Formula & Space group & Method & E_ads of CH3 (RPBE) [eV] \\
\hline
(0001) trigonal Ta4Pt3Te6S8 surface & P-3 & RPBE & 0.62 \\
(001) orthorhombic BaCaNi3Ge2 surface & Pmma & RPBE & 0.38 \\
(10-10) trigonal NiAuSn2 surface & P-3m1 & RPBE & 0.82 \\
(0001) trigonal CuCo2PdTe6 surface & P-31m & RPBE & 0.87 \\